Simulation summary

1. monoclinic La₃YO₈ (Cm): HSE06 E_f -2.9 eV per atom
2. tetragonal RbLaF₄ (P4/mmm): TM (remark: doubtful) direction-averaged hole mass mh (harmonic mean) 2.756 m_e